Task: estimate the r2SCAN meta-GGA result for an In atom (bonded to 5 O; 3.97 Å from the defect) at an O vacancy (charge +2; the missing O was bonded to 2 Ga and 1 Zn; nearest metals Zn at 2.3 Å, Ga at 2.5 Å, Ga at 2.7 Å, In at 3.3 Å and Ga at 3.8 Å) in low-density amorphous InGaZnO4 (5.24 g/cm³) (remark: not checked against measurements; a learned potential made the glass; includes a lasting rearrangement of the glass; without the cell's charged background, about 0.2 eV higher per unit of positive charge; with the core hole its sign may differ).
Answer: initial-state indium 1s core-electron binding energy minus its mean value in the film without defects 0.17 eV and In 1s BE shift (initial state only, same atom, defective minus pristine) 0.12 eV